DFT results

CeNi(PO4)2 (space group P-3m1) by r2SCAN+U -> first-neighbor distance r(P–O) 1.53 Å, first-neighbor distance r(Ni–O) 2.03 Å, first-neighbor distance r(Ce–O) 2.39 Å
La₈GaSn₂ (space group No. 12) by r²SCAN -> total spin moment (SOC included) 0.77 μB per formula unit
SrAu₃Sn₃ (space group No. 59) by r²SCAN -> electric field gradient (EFG) Vzz at strontium nuclei 1.79 ×10²¹ V/m², electric field gradient asymmetry η at the strontium nucleus 0.94, magnitude of e²qQ/h at the Sr site 13.2 MHz, max. NQR freq. (Sr) 2.04 MHz
TaRhGa (space group No. 189) by r²SCAN -> ρλ product along the least favorable axis 31.5 ×10⁻¹⁶ Ω m²
NiFe₂Br₈ (space group No. 12) by r2SCAN+U+rVV10 shifted to the HSE06 gap -> refractive index at 589 nm for light polarized along b 2.09, refractive index at 589 nm at 14° to the c axis 2.28, n(589 nm) at 16° from the a axis 2.36
Sr₂RhIrAl₄ (space group No. 38) by r²SCAN -> DOS(EF) (with SOC) 0.44 per eV per atom
Rb₂NaAlP₂ (space group No. 72) by r2SCAN+rVV10 -> magnitude of e²qQ/h at the Na site 3.31 MHz, max. NQR freq. (Na) 1.77 MHz, electric field gradient (EFG) Vzz at aluminum nuclei -0.169 ×10²¹ V/m², electric field gradient asymmetry η at the aluminum nucleus 0.93, magnitude of e²qQ/h at the Al site 0.600 MHz, max. NQR freq. (Al) 0.161 MHz
C₁₈H₁₈AuN₆NaO₂S₆ (space group No. 2) by r2SCAN+rVV10 -> magnitude of e²qQ/h at the O site 8.42 MHz, max. NQR freq. (O) 2.46 MHz
LaCo2B2 (space group I4/mmm) by r²SCAN -> ε′(633 nm) 2.7, imaginary permittivity ε″ at 633 nm 18
Ti₅WRh₄ (space group No. 123) by r²SCAN -> mass per unit volume 9.27 g/cm^3
Fr2NaCdF6 (space group Fm-3m) by r²SCAN -> DOS(EF) (with SOC) 0.72 per eV per atom
YNbPd₂Sn₂ (space group No. 31) by r2SCAN shifted to the HSE06 gap -> na(589 nm) 5.42, refractive index at 589 nm for light polarized along b 4.78, index of refraction for c-polarized light (589 nm) 4.61
SrZnGa₃ (space group No. 119) by r²SCAN -> R at λ = 450 nm 60 %, R at λ = 550 nm 60 %, R at λ = 633 nm 55 %, R at λ = 650 nm 54 %
NaTlPuCl₆ (space group No. 163) by r2SCAN+U -> E_form -1.9 eV per atom
LaRh₃Si₇ (space group No. 167) by r²SCAN -> E_form -0.7 eV per atom
YbCO3 (space group Pmmn) by r2SCAN shifted to the HSE06 gap -> refractive index n (λ → ∞) 1.96, clamped-ion dielectric permittivity ε(∞) 3.84, real part of the complex refractive index at 589 nm 2.05, Δn (long-wavelength limit) 0.144, optical birefringence at 589 nm 0.143, Abbe value 12